* filled β-cristobalite-type CsTaN₂: DFT (PBEsol) (remark: doubtful) hole conductivity effective mass (directional harmonic mean) 0.481 m0
* Sr₂AgBi intermetallic (#123), relaxed from P4/mmm polymorph 1: HSE06 hybrid DFT density of states N(E) averaged over approximately E_F ± 0.2 eV 0.385 states/eV per atom, avg. Fermi velocity v_F 8.724 10⁵ m/s
* BiSeI (#11): DFT-LDA electron effective mass 0.21 m0
* ordered Al₂Se₂Te₀.₅S₀.₅ (#25), (100)-plane biaxial strain: +3%, cell clamped out of plane: HSE06 hybrid DFT theoretical bandgap energy 3.0 eV